DFT results

crystal; space group; method; bulk modulus K [GPa]
cubic GeF4 (germanium(IV) fluoride); I-43m, #217; r2SCAN+rVV10; 14